Calculated properties

Compound; Case; Theory; Remark; Result
bare W(110) slab; "reaction [CH3O3S]* + MoCl5 → Cl* + [CH3O3S]MoCl4* at a full inhibitor layer of methanesulfonic acid (bound by MeSO3H → CH3SO3* + ½ H2; 6.1 per nm²), 10 Pa gas pressure, 1.48 nm² cell"; transition-state theory on rev-vdW-DF2//r2SCAN+rVV10; "not checked against measurements; each molecule is taken to wait as the bound ion; from a constrained structure, not a true saddle; the adsorbed precursor is ionized, so this holds only at about one per cell; the final products' energy is unknown; with estimated vibrations"; "log10(net TOF / s⁻¹) at 250 °C, without competing reactions -33.0; log10(net TOF / s⁻¹) at 400 °C, without competing reactions -24.7; log10(net TOF / s⁻¹) at 550 °C, without competing reactions -20.4"
a-Si3N4 surface bearing 4.3 NH2 groups and 4.3 NH groups per nm²; "reaction N-H* + HfCl4 → N-HfCl3* + HCl at a full inhibitor layer of dichlorodimethylsilane (bound by SiMe2Cl2 + H* → SiC2H6Cl* + HCl; 2.6 per nm²), less one molecule per cell,, 10 Pa gas pressure, 1.16 nm² cell"; transition-state theory on rev-vdW-DF2//r2SCAN+rVV10; "not checked against measurements; from a constrained structure, not a true saddle; its edge-sharing tetrahedra may be unusually reactive; one patch of a glass that a learned potential made; the products lie above the transition state; the slab has a lower form; with estimated vibrations"; "log10(net TOF / s⁻¹) at 150 °C, without competing reactions -0.9; log10(net TOF / s⁻¹) at 250 °C, without competing reactions 1.1; log10(net TOF / s⁻¹) at 350 °C, without competing reactions 0.9"
SiOCH, modeled as methylated amorphous SiO2 with 2.8 Si-CH3 and 1.4 OH per nm²; reaction OH* + APTES → C9H22NO3Si* + H2O (APTES = (3-aminopropyl)triethoxysilane), 10 Pa gas pressure, 1.45 nm² cell; transition-state theory on HSE06-D3(BJ)//r2SCAN+rVV10; "r2SCAN+rVV10 missed its lab check on sticking probabilities; one patch of a glass that a learned potential made; the slab may have a lower form; with estimated vibrations"; "log10(net TOF / s⁻¹) at 150 °C, without competing reactions -8.9; log10(net TOF / s⁻¹) at 250 °C, without competing reactions -7.9; log10(net TOF / s⁻¹) at 350 °C, without competing reactions -7.6; log10(net TOF / s⁻¹) at 450 °C, without competing reactions -7.3"
bare Ru(0001) slab; reaction SiMe2(NMe2)2 → SiMe2(NMe2)* + NMe2* (SiMe2(NMe2)2 = bis(dimethylamino)dimethylsilane), 10 Pa gas pressure, 1.01 nm² cell; transition-state theory on optB88-vdW//r2SCAN+rVV10; "r2SCAN+rVV10 missed its lab check on sticking probabilities; the product can fall back, so it assumes a further step that takes 1 s; with estimated vibrations"; "log10(net TOF / s⁻¹) at 150 °C, without competing reactions 2.0; log10(net TOF / s⁻¹) at 250 °C, without competing reactions 0.5; log10(net TOF / s⁻¹) at 350 °C, without competing reactions -2.3; log10(net TOF / s⁻¹) at 450 °C, without competing reactions -4.4"
OH-terminated amorphous HfO2 (6.7 OH nm⁻²); "reaction O-H* + Hf(MeCp)2Me2 → O-Hf(MeCp)2Me* + CH4 (Hf(MeCp)2Me2 = dimethylbis(methylcyclopentadienyl)hafnium) at a full inhibitor layer of aniline (bound by aniline + OH* → C6H6N* + H2O; 4.2 per nm²), 10 Pa gas pressure, 1.19 nm² cell"; transition-state theory on r2SCAN+rVV10; "not checked against measurements; crowded by its periodic images; from a constrained structure, not a true saddle; one patch of a glass that a learned potential made; the final products' energy is unknown; with estimated vibrations"; "log10(net TOF / s⁻¹) at 150 °C, without competing reactions -55.7; log10(net TOF / s⁻¹) at 250 °C, without competing reactions -45.7; log10(net TOF / s⁻¹) at 350 °C, without competing reactions -38.8"
bare Cu(111) slab; reaction RuCpEt(CO)2 → Ru(C5H5)Et(CO)* + CO* (RuCpEt(CO)2 = dicarbonyl(cyclopentadienyl)(ethyl)ruthenium), 10 Pa gas pressure, 0.88 nm² cell; transition-state theory on r2SCAN+rVV10; "this method missed its lab check on sticking probabilities; the product can fall back, so it assumes a further step that takes 1 s"; "log10(net TOF / s⁻¹) at 150 °C, without competing reactions -0.5; log10(net TOF / s⁻¹) at 250 °C, without competing reactions -3.1; log10(net TOF / s⁻¹) at 350 °C, without competing reactions -4.8; log10(net TOF / s⁻¹) at 450 °C, without competing reactions -6.0"
OH-terminated amorphous Al2O3 (7.2 OH nm⁻²); "reaction [C5H9O2]* + MoCl5 → Cl* + [C5H9O2]MoCl4* at a full inhibitor layer of pivalic acid (bound by tBuCOOH + OH* → C5H9O2* + H2O; 3.6 per nm²), 10 Pa gas pressure, 1.11 nm² cell"; transition-state theory on optB88-vdW//r2SCAN+rVV10; "not checked against measurements; from a constrained structure, not a true saddle; one patch of a glass that a learned potential made; the final products' energy is unknown; the slab has a lower form; with estimated vibrations"; "log10(net TOF / s⁻¹) at 250 °C, without competing reactions -32.6; log10(net TOF / s⁻¹) at 400 °C, without competing reactions -25.9; log10(net TOF / s⁻¹) at 550 °C, without competing reactions -21.6"
bare Mo(110) slab; "reaction Mo(NtBu)2(NMe2)2 → Mo(NtBu)2(NMe2)* + NMe2* (Mo(NtBu)2(NMe2)2 = bis(tert-butylimido)bis(dimethylamido)molybdenum) at a full inhibitor layer of (dimethylamino)trimethylsilane (bound by SiMe3(NMe2) → SiC5H14N* + ½ H2; 2.0 per nm²), 10 Pa gas pressure, 1.54 nm² cell"; transition-state theory on optB88-vdW//r2SCAN+rVV10; "not checked against measurements; a product has no bond to the surface, and might desorb; the inhibitors move aside, over an unknown barrier; the product can fall back, so it assumes a further step that takes 1 s; with estimated vibrations"; "log10(net TOF / s⁻¹) at 150 °C, without competing reactions -16.7; log10(net TOF / s⁻¹) at 250 °C, without competing reactions -16.6; log10(net TOF / s⁻¹) at 350 °C, without competing reactions -17.0"
(110)-oriented silicon terminated with one hydrogen per topmost surface atom; reaction Si-H* + AsH3 → Si-AsH2* + H2, 10 Pa gas pressure, 1.25 nm² cell; transition-state theory on ωB97M-V//r2SCAN+rVV10; r2SCAN+rVV10 missed its lab check on sticking probabilities; "log10(net TOF / s⁻¹) at 150 °C, without competing reactions -25.3; log10(net TOF / s⁻¹) at 250 °C, without competing reactions -20.1; log10(net TOF / s⁻¹) at 350 °C, without competing reactions -16.5; log10(net TOF / s⁻¹) at 450 °C, without competing reactions -14.0"
pristine (100) surface of TiN; reaction SiMe2(NMe2)2 → SiMe2(NMe2)* + NMe2* (SiMe2(NMe2)2 = bis(dimethylamino)dimethylsilane), 10 Pa gas pressure, 1.16 nm² cell; transition-state theory on optB88-vdW//r2SCAN+rVV10; "r2SCAN+rVV10 missed its lab check on sticking probabilities; the product can fall back, so it assumes a further step that takes 1 s"; "log10(net TOF / s⁻¹) at 150 °C, without competing reactions -1.7; log10(net TOF / s⁻¹) at 250 °C, without competing reactions -2.6; log10(net TOF / s⁻¹) at 350 °C, without competing reactions -4.3; log10(net TOF / s⁻¹) at 450 °C, without competing reactions -5.8"
Si0.5Ge0.5(100)(2×1) at 1 ML H coverage (one H on each dimer atom); reaction Ge-H* + HfCl4 → Ge-HfCl3* + HCl, 10 Pa gas pressure, 1.22 nm² cell; transition-state theory on ωB97M-V//r2SCAN+rVV10; "r2SCAN+rVV10 missed its lab check on sticking probabilities; one random arrangement of the alloy; with estimated vibrations"; "log10(net TOF / s⁻¹) at 150 °C, without competing reactions -11.9; log10(net TOF / s⁻¹) at 250 °C, without competing reactions -9.5; log10(net TOF / s⁻¹) at 350 °C, without competing reactions -7.8; log10(net TOF / s⁻¹) at 450 °C, without competing reactions -6.6"